First-principles data

Task: estimate the PBEsol result for IrPS (P213).
Answer: volume 14.9 Å³ per atom